DFT results

With PBEsol, we obtain for Sb substituting for Sn in AgSn2Bi (P21/m) (1 in 12) a DOS within ~0.4 eV of E$_{F}$ of 0.455 states/eV per atom. Calculations on a neutral missing S atom ($\mathrm{V_{S}}$) in ScSeS (P-1) (supercell of 36 atoms) with r2SCAN yield a mean outward relaxation of the nearest neighbours around the defect of 0.354 Å and a maximum change in position of a host atom of 0.481 Å. With LDA, we obtain for a CaMgAu$_{2}$(11-20) slab (R-3m) (7.0-Å-thick slab) a work function Φ of 3.40 eV. With HSE12s, we obtain for a KAu$_{3}$Sn$_{3}$(100) slab (Pmmn) (11.6-Å-thick slab) a theoretical bandgap energy of 0.00 eV. With PBEsol, we obtain for PrAgPb (P6$_{3}$mc) (remark: not the ground state) a formation energy from the elements of -0.40 eV/atom. With WC, we obtain for ordered Sr$_{0.75}$Ca$_{0.25}$S (Cmmm) a formation energy from the elements of -2.36 eV/atom. Calculations on Ru2SbAsS2 (P21) with PBEsol yield a cell volume per atom of 17.1 Å³/atom. With PBEsol, we obtain for a Rh-on-Mo substitution ($\mathrm{Rh_{Mo}}$) in WC-type molybdenum monocarbide (1 out of 18) a DOS within ~0.4 eV of E$_{F}$ of 0.247 states/eV per atom. With LDA, we obtain for a neutral Ir-on-Si antisite ($\mathrm{Ir_{Si}}$) in Ir$_{3}$NiSi$_{2}$ (P-4m2) (24-atom simulation cell, with respect to the elemental phases) (remark: doubtful: it includes the strain energy of another functional's geometry) an energy of formation of 3.78 eV. Calculations on FrAgSnCl$_{4}$F$_{2}$ (C2) with SOGGA yield a formation energy from the elements of -1.52 eV/atom. With r2SCAN+rVV10, we obtain for a freestanding sheet of ordered Zr$_{0.25}$Ti$_{0.75}$Se$_{2}$ (R-3m) (N = 2 layers) a work function Φ of 5.51 eV. With vdW-DF2, we obtain for a KPdH(100) slab (Cmcm) (5.4-Å-thick slab) (remark: doubtful: it includes the strain energy of another functional's geometry) a γ$_{surf}$ of 0.37 J/m². With LDA, we obtain for the (110) surface of RhPdZnAl (P4mm) (8.5 Å film) a work function Φ of 5.10 eV. With SG4, we obtain for ordered GaTa$_{0.75}$Nb$_{0.25}$O$_{4}$ (C2) a theoretical bandgap energy of 3.38 eV. With LDA, we obtain for a neutral Mg-on-Cd antisite ($\mathrm{Mg_{Cd}}$) (site 3 of 3) in Mg$_{3}$Cd$_{3}$S$_{5}$Te (Cm) (36-atom simulation cell, with respect to the elemental phases) (remark: doubtful: it includes the strain energy of another functional's geometry) an energy of formation of -1.58 eV. With vdW-DF3-opt2, we obtain for Y$_{2}$VAsO$_{8}$ (I-4) (remark: doubtful) an electron effective mass of 3.92 m_0. Calculations on La$_{4}$Zn$_{2}$O (I4/mmm) with MACE-MPA-0 (machine-learned potential) (remark: without LO-TO splitting) yield a maximum zone-center phonon frequency (no LO-TO splitting) of 268 1/cm. With HSE06, we obtain for CsAuClF$_{2}$ (C2/m) (remark: doubtful: it relaxed to a cell whose proportions differ from the given one's by over 8%) a cell volume per atom of 29.8 Å³/atom. With r2SCAN, we obtain for La$_{3}$RuTe (C2/m) a DOS within ~0.2 eV of E$_{F}$ of 0.604 states/eV per atom. Calculations on the (001) surface of ZrTiGe (I4/mmm) (22.3 Å film) with BEEF-vdW yield a work function Φ of 3.43 eV. Calculations on an As-on-Mg substitution ($\mathrm{As_{Mg}}$) in antifluorite magnesium germanide (Fm-3m) (1 out of 32) with DSH (remark: doubtful) yield a net spin magnetization integrated over the cell of 1 μ_B. Calculations on LaPdNiGe2 (P4/nmm) with SevenNet-l3i5 (machine-learned potential) yield a Hill-averaged shear modulus G$_{H}$ of 31.43 GPa, an aggregate Young's modulus Y (VRH) of 86.26 GPa, an elastic stiffness constant C$_{11}$ of 150.4 GPa, an elastic stiffness constant C$_{12}$ of 77.30 GPa, an elastic stiffness constant C$_{13}$ of 101.8 GPa and an elastic stiffness constant C$_{33}$ of 159.7 GPa. Calculations on a Te-on-As substitution ($\mathrm{Te_{As}}$) in Ga$_{3}$P$_{2}$As (C2/m) (1 out of 6) with PBEsol yield a theoretical largest gap near E$_{F}$ of 0.301 eV and a theoretical occupied-unoccupied gap of 0.000 eV. Calculations on a (101)-oriented film of EuRu$_{2}$As$_{2}$ (~8 Å thick, outermost As replaced by P) with PBEsol yield a mean distance to the closest neighbouring atom of 2.463 Å, a height difference Δz between the highest and lowest atoms of 6.437 Å and a shortest interatomic distance between a substituted site and the remainder of the film of 2.270 Å.